Calculated properties

Q: What does DFT-PBE give for Ru2Ni2GeSi3 (Pm)?
A: The ΔH$_f$ is -0.50 eV atom⁻¹.

Task: estimate the MACE-MPA-0 (machine-learned potential) result for PdAuSn$_8$ (No. 21).
Answer: ΔH$_f$ -0.16 eV atom⁻¹

Task: estimate the rev-vdW-DF2 result for In3GaTe2SeS (P3m1) (1 + 1 superlattice).
Answer: ΔH$_f$ -0.37 eV atom⁻¹

Task: estimate the DFT-PBEsol result for Ta2Nb2CN2 (Pmm2) (2 + 2 superlattice).
Answer: ΔH$_f$ -0.98 eV atom⁻¹

Task: estimate the DFT-PBE result for Mg$_2$Pt$_2$TlHgSi$_2$ (No. 156) (1 + 1 superlattice).
Answer: ΔH$_f$ -0.34 eV atom⁻¹

Task: estimate the PET-MAD-S 1.6 (machine-learned potential) result for PtCd$_2$Zn (No. 25).
Answer: ΔH$_f$ -0.22 eV atom⁻¹

Q: What does DFT-PBEsol give for MgZnCd2O4 (P4/mmm) (1 + 1 superlattice)?
A: The ΔH$_f$ is -1.47 eV atom⁻¹.

Q: What does MS2 give for La$_2$Pt$_4$AlGeSi$_2$ (No. 99) (1 + 1 superlattice) (remark: doubtful: it includes the strain energy of another functional's geometry)?
A: The ΔH$_f$ is -1.01 eV atom⁻¹.

Q: What does DFT-PBEsol give for Zr2CSe MAX phase (P63/mmc)?
A: The ΔH$_f$ is -1.34 eV atom⁻¹.

Task: estimate the MS2 result for La2SbO2 (I4/mmm) (remark: doubtful: it includes the strain energy of another functional's geometry).
Answer: ΔH$_f$ -2.86 eV atom⁻¹

Task: estimate the DFT-r2SCAN result for Cd$_2$AsCl (No. 156) (remark: doubtful: it includes the strain energy of another functional's geometry).
Answer: ΔH$_f$ -0.50 eV atom⁻¹

Q: What does PBE+D3 give for CaMgCd$_2$Cl$_8$ (No. 10) (1 + 1 superlattice)?
A: The ΔH$_f$ is -1.70 eV atom⁻¹.

Q: What does DFT-PBE give for FeB (Cmcm)?
A: The ΔH$_f$ is -0.38 eV atom⁻¹.
In experiments on FeB (Pnma), the formation enthalpy is -71.13 kJ/mol (298 K).

Q: What does DFT-r2SCAN give for YScAlInN$_4$ (No. 8) (1 + 1 superlattice)?
A: The ΔH$_f$ is -1.25 eV atom⁻¹.

Q: What does DFT-r2SCAN give for ordered HfSe$_{0.5}$Te$_{1.5}$ (No. 156) (remark: doubtful: it includes the strain energy of another functional's geometry)?
A: The ΔH$_f$ is -1.09 eV atom⁻¹.

Q: What does DFT-PBE give for 2H-BaMnO$_3$ (No. 194) (remark: not the ground state)?
A: The ΔH$_f$ is -2.27 eV atom⁻¹.